Formula & Space group & Case & Method & Remark & Result \\
\hline
CaHfO$_6$PbTi & I-4, No. 82 & +2% biaxial strain in the (110) plane & PET-MAD-S 1.6+D3(BJ) (machine-learned potential) & - & energy difference ΔE with respect to the unstrained lattice 8.519 meV atom⁻¹; mean in-plane stress σ$_∥$ (positive = tensile) 5.108 GPa \\
ordered CdSe$_{0.5}$Te$_{0.5}$ & R3m, No. 160 & -1% biaxial strain in the (0001) plane & PET-MAD-S 1.6+D3(BJ) (machine-learned potential) & - & energy difference ΔE with respect to the unstrained lattice 1.516 meV atom⁻¹; mean in-plane stress σ$_∥$ (positive = tensile) -0.764 GPa \\
ordered In$_{0.5}$Al$_{0.5}$P & P-4m2, No. 115 & -0.5% uniaxial strain along [001] & DFT (PBEsol) & - & energy difference ΔE with respect to the unstrained lattice 0.115 meV atom⁻¹; axial stress under uniaxial loading (tensile positive) -0.327 GPa \\
Co$_3$GeS$_2$Sn & R-3m, No. 166 & -0.5% biaxial strain in the (0001) plane & PET-OMat-S (machine-learned potential) & - & energy difference ΔE with respect to the unstrained lattice 0.432 meV atom⁻¹; mean in-plane stress σ$_∥$ (positive = tensile) -0.941 GPa \\
3C-SiC & F-43m & +0.5% biaxial strain in the (111) plane & GFN1-xTB (tight binding) & - & energy difference ΔE with respect to the unstrained lattice 0.860 meV atom⁻¹; mean in-plane stress σ$_∥$ (positive = tensile) 2.441 GPa \\
O$_8$SiWZr$_2$ & R3m, No. 160 & +2.25% uniaxial strain along [0001] & DFT (PBEsol) & - & energy difference ΔE with respect to the unstrained lattice 2.646 meV atom⁻¹; axial stress under uniaxial loading (tensile positive) 1.536 GPa \\
ordered WGe$_{0.5}$Si$_{1.5}$ & Cmmm, No. 65 & -1% uniaxial strain along [100] & SevenNet-0 (machine-learned potential) & - & energy difference ΔE with respect to the unstrained lattice 0.543 meV atom⁻¹; axial stress under uniaxial loading (tensile positive) -1.242 GPa \\
ordered In$_{0.75}$Ga$_{0.25}$Se$_{0.5}$S$_{0.5}$ & P3m1, No. 156 & -3% biaxial strain in the (0001) plane, other dimensions held & PET-OMat-S+D3(BJ) (machine-learned potential) & - & energy difference ΔE with respect to the unstrained lattice 15.28 meV atom⁻¹; mean in-plane stress σ$_∥$ (positive = tensile) -3.285 GPa \\
In4Sb3P & P-43m & +1.5% uniaxial strain along [110] & DFT (LDA) & - & energy difference ΔE with respect to the unstrained lattice 1.323 meV atom⁻¹; axial stress under uniaxial loading (tensile positive) 0.917 GPa \\
KLaO$_6$Sn$_2$ & P4/mmm, No. 123 & +1.5% biaxial strain in the (110) plane, other dimensions held & DFT (LDA) & - & energy difference ΔE with respect to the unstrained lattice 6.672 meV atom⁻¹; mean in-plane stress σ$_∥$ (positive = tensile) 5.662 GPa \\
CoFe & Pm-3m, No. 221 & +1% uniaxial strain along [111] & EAM (force field) & - & energy difference ΔE with respect to the unstrained lattice 1.069 meV atom⁻¹; axial stress under uniaxial loading (tensile positive) 2.958 GPa \\
Co$_2$Fe$_2$N & P4/mmm, No. 123 & +0.8% biaxial strain in the (001) plane & MACE-MPA-0 (machine-learned potential) & - & energy difference ΔE with respect to the unstrained lattice 1.271 meV atom⁻¹; mean in-plane stress σ$_∥$ (positive = tensile) 2.412 GPa \\
ordered BaZr$_{0.5}$Ti$_{0.5}$O$_3$ & Amm2, No. 38 & +2% biaxial strain in the (100) plane, other dimensions held & rigid-ion Morse (force field) & doubtful & energy difference ΔE with respect to the unstrained lattice 12.97 meV atom⁻¹; mean in-plane stress σ$_∥$ (positive = tensile) 7.017 GPa \\
LiAlTaP3 & Ama2 & +3% shear strain between [001] and [010] & MACE-MPA-0 (machine-learned potential) & - & energy difference ΔE with respect to the unstrained lattice 0.716 meV atom⁻¹; shear stress σ$_s$ 0.379 GPa \\
Pb6SSe3Te2 & Pm & -3% uniaxial strain along [001] & DFT (PBEsol) & - & energy difference ΔE with respect to the unstrained lattice 3.653 meV atom⁻¹; axial stress under uniaxial loading (tensile positive) -1.274 GPa \\
lithium niobate & C2/m, No. 12 & +0.5% uniaxial strain along [010] & r2SCAN+rVV10 & - & energy difference ΔE with respect to the unstrained lattice 0.146 meV atom⁻¹; axial stress under uniaxial loading (tensile positive) 0.819 GPa \\